Simulation summary

[DFT (r2SCAN)] CrCsTe2 [R-3m], neutral tellurium-on-chromium antisite, simulation box of 28 atoms: mean outward relaxation of the nearest neighbours around the defect = 0.218 angstrom, maximum atomic displacement in the host lattice = 0.227 angstrom
[DFT (r2SCAN)] ordered In0.875Al0.125 [Fm-3m], neutral vacancy on the indium sublattice (next to 2 Al and 10 In), simulation box of 32 atoms: mean outward relaxation of the nearest neighbours around the defect = -0.102 angstrom, maximum atomic displacement in the host lattice = 0.173 angstrom
[DFT (r2SCAN)] Y3Sc4InN8 [P-4m2], neutral N vacancy (site 4 of 4), 32-atom cell: mean outward relaxation of the nearest neighbours around the defect = 0.057 angstrom, maximum atomic displacement in the host lattice = 0.153 angstrom
[DFT (r2SCAN)] PdMg2Sr [Cmcm], neutral vacancy on the magnesium sublattice, simulation box of 32 atoms: mean outward relaxation of the nearest neighbours around the defect = -0.011 angstrom, maximum atomic displacement in the host lattice = 0.194 angstrom
[DFT (r2SCAN)] ZrHf4C4N [R3m], neutral hafnium-on-zirconium antisite, simulation box of 40 atoms: mean outward relaxation of the nearest neighbours around the defect = -0.018 angstrom, maximum atomic displacement in the host lattice = 0.021 angstrom
[DFT (r2SCAN)] Zn8Pd4Y [C2/m], neutral vacancy on the zinc sublattice (12-fold site), simulation box of 26 atoms: mean outward relaxation of the nearest neighbours around the defect = -0.027 angstrom, maximum atomic displacement in the host lattice = 0.057 angstrom
[DFT (r2SCAN)] Sn4PbMgSe6 [P2/m], neutral vacancy on the selenium sublattice (site 3 of 4), simulation box of 24 atoms: mean outward relaxation of the nearest neighbours around the defect = -0.151 angstrom, maximum atomic displacement in the host lattice = 0.305 angstrom
[DFT (r2SCAN)] CrTi8WC10 [C2/m], neutral vacancy on the titanium sublattice (site 2 of 4), simulation box of 40 atoms: mean outward relaxation of the nearest neighbours around the defect = 0.066 angstrom, maximum atomic displacement in the host lattice = 0.072 angstrom
[DFT (r2SCAN)] In2Pt5 [Cccm], neutral indium-on-platinum antisite (site 1 of 3), simulation box of 28 atoms: mean outward relaxation of the nearest neighbours around the defect = 0.024 angstrom, maximum atomic displacement in the host lattice = 0.141 angstrom
[DFT (r2SCAN)] CdBeSSe [P3m1], neutral vacancy on the cadmium sublattice, simulation box of 36 atoms: mean outward relaxation of the nearest neighbours around the defect = -0.238 angstrom, maximum atomic displacement in the host lattice = 0.358 angstrom
[DFT (r2SCAN)] Al11FeLa [P-1], neutral vacancy on the aluminum sublattice (next to 10 Al), simulation box of 26 atoms: mean outward relaxation of the nearest neighbours around the defect = -0.066 angstrom, maximum atomic displacement in the host lattice = 0.193 angstrom
[DFT (r2SCAN)] Si7Ge3Sn4 [P1], neutral Ge vacancy (next to 3 Si and 1 Sn), 28-atom cell (remark: doubtful: the result may have an error that comes from the set-up or the analysis): mean outward relaxation of the nearest neighbours around the defect = -0.520 angstrom
[r2SCAN+D3(BJ)] BiSb2Te4 [R-3m], neutral Te vacancy (6-fold site), 28-atom cell: mean outward relaxation of the nearest neighbours around the defect = -0.558 angstrom, maximum atomic displacement in the host lattice = 2.862 angstrom
[DFT (r2SCAN)] Ba2RuAlO6 [R-3m], neutral O vacancy (site 2 of 2), 40-atom cell (remark: not the ground state): mean outward relaxation of the nearest neighbours around the defect = 0.240 angstrom, maximum atomic displacement in the host lattice = 0.342 angstrom
[DFT (r2SCAN)] NiTiBaP2 [I-4m2], neutral nickel-on-phosphorus antisite, simulation box of 25 atoms: mean outward relaxation of the nearest neighbours around the defect = -0.130 angstrom, maximum atomic displacement in the host lattice = 0.299 angstrom
[DFT (r2SCAN)] Ga3In3Sc2N8 [Cm], neutral vacancy on the gallium sublattice (site 1 of 3), simulation box of 32 atoms (remark: doubtful: the cell, or its vacuum, may be too small for this result): mean outward relaxation of the nearest neighbours around the defect = 0.648 angstrom, maximum atomic displacement in the host lattice = 1.127 angstrom
[DFT (r2SCAN)] TiCa2O4 [Fddd], neutral vacancy on the oxygen sublattice, simulation box of 28 atoms: mean outward relaxation of the nearest neighbours around the defect = 0.095 angstrom, maximum atomic displacement in the host lattice = 0.170 angstrom
[DFT (r2SCAN)] Hg2NaKBr6 [R-3], neutral vacancy on the mercury sublattice, simulation box of 40 atoms: mean outward relaxation of the nearest neighbours around the defect = 0.184 angstrom, maximum atomic displacement in the host lattice = 0.528 angstrom
[DFT (r2SCAN)] Ta4Zr2C5Si [Pm], neutral vacancy on the tantalum sublattice (6-fold site), simulation box of 24 atoms: mean outward relaxation of the nearest neighbours around the defect = 0.150 angstrom, maximum atomic displacement in the host lattice = 0.341 angstrom
[DFT (r2SCAN)] Ti3Nb3Al10 [Cmmm], neutral Ti vacancy (next to 8 Al and 4 Ti), 32-atom cell: mean outward relaxation of the nearest neighbours around the defect = -0.028 angstrom, maximum atomic displacement in the host lattice = 0.046 angstrom
[DFT (r2SCAN)] Au3Ca4Sb [I4/mmm], neutral vacancy on the antimony sublattice, simulation box of 32 atoms: mean outward relaxation of the nearest neighbours around the defect = -0.019 angstrom, maximum atomic displacement in the host lattice = 0.284 angstrom
[DFT (r2SCAN)] Cu5Ge [R32], neutral vacancy on the germanium sublattice, simulation box of 24 atoms: mean outward relaxation of the nearest neighbours around the defect = -0.043 angstrom, maximum atomic displacement in the host lattice = 0.059 angstrom
[DFT (r2SCAN)] Al3AgLa12 [P4/mmm], neutral vacancy on the lanthanum sublattice (site 2 of 5), simulation box of 32 atoms (remark: doubtful: the cell's symmetry or starting geometry may have kept it from a lower structure): mean outward relaxation of the nearest neighbours around the defect = -0.174 angstrom, maximum atomic displacement in the host lattice = 0.268 angstrom
[DFT-PBEsol] RuCo2Ag [P3m1], neutral Ag vacancy, 36-atom cell: mean outward relaxation of the nearest neighbours around the defect = -0.039 angstrom, maximum atomic displacement in the host lattice = 0.066 angstrom
[DFT (r2SCAN)] Ta3Sr2NaO9 [P-3m1], neutral vacancy on the tantalum sublattice (site 1 of 2), simulation box of 30 atoms: mean outward relaxation of the nearest neighbours around the defect = 0.112 angstrom, maximum atomic displacement in the host lattice = 0.716 angstrom
[DFT (r2SCAN)] BaSi6 [Cmcm], neutral vacancy on the silicon sublattice (site 2 of 3), simulation box of 28 atoms: mean outward relaxation of the nearest neighbours around the defect = -0.048 angstrom, maximum atomic displacement in the host lattice = 0.226 angstrom
[DFT (r2SCAN)] CdHgSeTe [R3m], neutral Hg vacancy, 28-atom cell: mean outward relaxation of the nearest neighbours around the defect = -0.134 angstrom, maximum atomic displacement in the host lattice = 0.253 angstrom
[DFT (r2SCAN)] Hf2TiGeO8 [P2/m], neutral O vacancy (next to 1 Ge and 2 Hf), 24-atom cell: mean outward relaxation of the nearest neighbours around the defect = -0.026 angstrom, maximum atomic displacement in the host lattice = 0.219 angstrom
[DFT (r2SCAN)] Al3Ti2Hf2 [Cmmm], neutral vacancy on the aluminum sublattice, simulation box of 28 atoms: mean outward relaxation of the nearest neighbours around the defect = 0.003 angstrom, maximum atomic displacement in the host lattice = 0.103 angstrom
[DFT (r2SCAN)] Ag2Pt5Mg [C2/m], neutral vacancy on the magnesium sublattice, simulation box of 32 atoms: mean outward relaxation of the nearest neighbours around the defect = -0.055 angstrom, maximum atomic displacement in the host lattice = 0.065 angstrom
[DFT (r2SCAN)] CrIr2Rh [I4/mmm], neutral Cr vacancy, 32-atom cell: mean outward relaxation of the nearest neighbours around the defect = -0.019 angstrom, maximum atomic displacement in the host lattice = 0.032 angstrom
[DFT (r2SCAN)] Ni8YCa3 [Cm], neutral yttrium-on-calcium antisite (next to 3 Ca, 12 Ni and 1 Y), simulation box of 36 atoms: mean outward relaxation of the nearest neighbours around the defect = -0.013 angstrom, maximum atomic displacement in the host lattice = 0.059 angstrom